Computed values

With PET-OMat-S (machine-learned potential), we obtain for Ba2MgAg3Sn4 in P-4m2 a stiffness matrix element C44 of 22.14 GPa, a Poisson's ratio (Voigt–Reuss–Hill average) of 0.320, a longitudinal wave speed cL in a polycrystal of 3.317 km s⁻¹, a transverse sound velocity vt of the polycrystalline aggregate of 1.706 km s⁻¹ and a θD from elastic constants of 187.3 K.

Calculations on AgIrS2 in P-3m1 (on the lattice of NaIrS2) with MACE-MPA-0+D3(BJ) (machine-learned potential) yield a stiffness matrix element C11 of 166.7 GPa, a stiffness matrix element C12 of 77.36 GPa, a stiffness matrix element C13 of 66.57 GPa, a stiffness matrix element C33 of 97.43 GPa and a stiffness matrix element C44 of -18.18 GPa.

Calculations on hexagonal Ga₂TeS in P6₃mc with r2SCAN+D3(BJ) yield a calculated electronic band gap of 1.08 eV.

With r2SCANh, we obtain for triclinic Sr₂Pb₄O₄BrCl₃ in P1 (-2% (001) biaxial strain) a calculated direct gap Eg,dir of 3.343 eV.